DFT results

- hydroxylated m-ZrO2(-111) (4.5 bridging OH nm⁻²), reaction O-H* + MoO2Cl2 → O-MoO2Cl* + HCl (first ligand exchange), 1.33 nm² cell: r2SCAN+rVV10 new Mo-O bond length in the product 1.78 Å
- a-HfO2 (6.7 OH/nm²), reaction O-H* + MoCl5 → O-MoCl4* + HCl, 1.19 nm² cell: r2SCAN+rVV10 (remark: one patch of a glass that a learned potential made; other bonds change too) newly formed Mo-O bond length in the product 1.71 Å